DFT results

Y3In5O12 (Ia-3d)
functional: DFT-HSE06
E_form: -2.3 eV per atom

Tl2P2S6 (Immm, #71)
functional: DFT-r2SCAN
E_form: -0.4 eV per atom

alpha-lithium oxide
functional: DFT-r2SCAN
E_form: -2.0 eV per atom
measured: formation enthalpy = -142.3 kcal/mol (298 K)

MoTiZr (Imma, #74)
functional: DFT-r2SCAN
E_form: -0.1 eV per atom